Simulation summary

We ran r2SCAN on ScInSe2 in R-3m, rhombohedral and found that its B0 is 45 GPa. When Cs3RbAuI2Cl in Pm is calculated with SevenNet-l3i5+D3(BJ) (machine-learned potential), the B0 is 11 GPa. When NbRhNi in P6_3/mmc, hexagonal is calculated with PBEsol, the B0 is 250 GPa. When HfZr4Ag in P4/mmm, tetragonal is calculated with PET-OMAD-S (machine-learned potential), the B0 is 94 GPa. We ran rev-vdW-DF2 on TlHSe in Pm and found that its B0 is 18 GPa. When LiSr2AuO4 in P4/mmm, tetragonal is calculated with SevenNet-0 (machine-learned potential), the B0 is 84 GPa. We ran SevenNet-0+D3(BJ) (machine-learned potential) on RbNaCdTe2 in I-4m2, tetragonal and found that its B0 is 19 GPa. We ran PBEsol on Al2ScPd3 in P4/mmm and found that its B0 is 150 GPa. When Y2Rh2In in Immm, orthorhombic is calculated with HSE06, the B0 is 107 GPa. We ran AFQMC on B3 BeSe (at 10 GPa) and found that its B0 is 122 GPa. In experiments on BeSe (F-43m) at ambient pressure, the bulk modulus is 92.2 GPa. We ran PBEsol on CsTlY2Se4 in P-6m2, hexagonal and found that its B0 is 41 GPa. When Ti3RhPt2 in P4/mmm, tetragonal is calculated with PET-OMat-S (machine-learned potential), the B0 is 184 GPa. We ran EAM (force field) on Ta2FeMo2Ni in C2/m and found that its B0 is 187 GPa. When BaCaZn2Ge2 in P-3m1, trigonal is calculated with PBEsol, the B0 is 49 GPa. We ran PBEsol on Y2NiZn in Amm2, orthorhombic and found that its B0 is 71 GPa. We ran PBEsol on GaPbO3 in P-31m, trigonal and found that its B0 is 73 GPa. We ran r2SCAN on B2 NiAl in Pm-3m, cubic and found that its B0 is 185 GPa. Measurements on it find a bulk modulus of 166 GPa. We ran HSE06 on Pt3Zn2Sb in P-3m1, trigonal (remark: doubtful: it relaxed to a cell whose proportions differ from the given one's by over 8%) and found that its B0 is 122 GPa. We ran PBEsol on La2AlPb in Amm2, orthorhombic and found that its B0 is 53 GPa. When ScSbCr2O6 in R3, rhombohedral is calculated with PET-OMat-S (machine-learned potential) (remark: not the ground state), the B0 is 145 GPa. We ran SevenNet-l3i5 (machine-learned potential) on CdSnCl6 in R-3, rhombohedral and found that its B0 is 23 GPa. We ran PBEsol on Cd4As3P5 in P2, monoclinic and found that its B0 is 50 GPa. When GaAlB3N5 in R3m, rhombohedral is calculated with HSEsol, the B0 is 293 GPa. When SnSi9 in I-4, tetragonal is calculated with GFN1-xTB (tight binding), the B0 is 86 GPa. We ran PBEsol on MgLaZn2In in I-4m2 and found that its B0 is 65 GPa. When CdZn3Se2Te2 in R3m, rhombohedral is calculated with PET-OMat-S (machine-learned potential), the B0 is 44 GPa. We ran MACE-MPA-0 (machine-learned potential) on La2PtSe in P4/mmm and found that its B0 is 65 GPa. When Ba2MgSe2Cl2 in I4/mmm, tetragonal is calculated with PBEsol, the B0 is 37 GPa. We ran HSE06+D3(BJ) on AgGaP2Se2S4 in P1, triclinic and found that its B0 is 38 GPa. When CrCo2Ni2 in C2/m, monoclinic is calculated with PET-OMat-S (machine-learned potential), the B0 is 172 GPa. When Zn2Hg3Te5 in I-4m2, tetragonal is calculated with Stillinger-Weber (force field), the B0 is 46 GPa. We ran rVV10 on LuGaTe3 in Cmc2_1, orthorhombic and found that its B0 is 28 GPa.